Simulation summary

Task: estimate the r²SCAN result for LaNiGa3 [I4mm].
Answer: magnetic moment per atom 0.0 Bohr magnetons per atom

Task: estimate the PBEsol result for ErZrRu2 [P4/mmm, tetragonal] (remark: 4f moments left out).
Answer: magnetic moment per atom 0.0 Bohr magnetons per atom

Q: What does r2SCAN+D4 give for Cu3TaTe2Se2 [Cmm2, orthorhombic]?
A: The magnetic moment per atom is 0.0 Bohr magnetons per atom.

Q: What does r²SCAN give for KHo2Al7C7 [P-6m2, hexagonal] (remark: 4f moments left out)?
A: The magnetic moment per atom is 0.0 Bohr magnetons per atom.

Task: estimate the r2SCAN+rVV10 result for BaSeS [P4/mmm].
Answer: magnetic moment per atom 0.0 Bohr magnetons per atom

Task: estimate the r2SCAN+rVV10 result for CaPd2Ge2 [I4/mmm, tetragonal].
Answer: magnetic moment per atom 0.0 Bohr magnetons per atom

Task: estimate the PBEsol result for SrAlSi [P63/mmc, hexagonal].
Answer: magnetic moment per atom 0.0 Bohr magnetons per atom

Q: What does r²SCAN give for BaSr6O2(O2)5 [C2/m, monoclinic]?
A: The magnetic moment per atom is 0.0 Bohr magnetons per atom.

Q: What does r2SCAN+rVV10 give for SrPd2Si2 [I4/mmm, tetragonal]?
A: The magnetic moment per atom is 0.0 Bohr magnetons per atom.

Task: estimate the r²SCAN result for YCuSe2 [C2/m, monoclinic].
Answer: magnetic moment per atom 0.0 Bohr magnetons per atom

Task: estimate the r²SCAN result for AgO [Fm-3m, cubic].
Answer: magnetic moment per atom 0.0 Bohr magnetons per atom

Task: estimate the r2SCAN+rVV10 result for KCuSc2Te4 [P2/m].
Answer: magnetic moment per atom 0.0 Bohr magnetons per atom